DFT results

With harmonic transition-state theory on r2SCAN+rVV10//rev-vdW-DF2, we obtain for Al(CH$_{3}$)$_{3}$I(ads) → Al(CH$_{3}$)$_{3}$(ads) + I(ads) on the Cu(111) surface (remark: the same calculation in rev-vdW-DF2 missed its lab check on barriers; an adsorbate has partly split; only an estimate, as no saddle converged) a log10(k$_{f}$/s⁻¹) at 200 °C of 11.4, a log10(k$_{f}$/s⁻¹) at 300 °C of 11.7 and a log10(k$_{f}$/s⁻¹) at 400 °C of 11.8.

Calculations on the gas-phase ion-pair formation e⁻ + WF5(OtBu) → WF5⁻ + OtBu⁺ (rearranged) + e⁻ with ωB97M-V//ωB97X-D3(BJ) (remark: not checked against measurements) yield a thermochemical threshold at 0 K of 7.44 eV.

Calculations on an O atom (bonded to 1 In and 2 Ga; 3.08 Å from the defect) at an O vacancy (charge 0; the missing O was bonded to 1 Ga and 2 Zn; nearest metals Ga at 1.4 Å, Zn at 1.8 Å, Zn at 1.9 Å, Ga at 2.9 Å and Ga at 3.0 Å) in amorphous InGaZnO4 (cooled at 3 K/ps) with HSE06 on r2SCAN geometries (remark: such values missed their lab check; a learned potential made the glass) yield a ¹⁷O C_Q of 5.97 MHz.

With transition-state theory on ωB97M-V//r2SCAN+rVV10, we obtain for H2 adsorbed on a full inhibitor layer of (dimethylamino)trimethylsilane (bound by SiMe3(NMe2) + H* → SiC3H9* + C2H7N; 3.9 per nm²) on a-Ta$_{2}$O$_{5}$ with an OH site density of 4.7 sites/nm² (cell footprint 1.27 nm², gas pressure set to 10 Pa) (remark: r2SCAN+rVV10 missed its lab check on layers' densities and losses; one patch of a glass that a learned potential made; the slab has a lower form) a common logarithm of the fraction of sites occupied by the intact molecule at equilibrium at 250 °C, disregarding reactions of -7.0.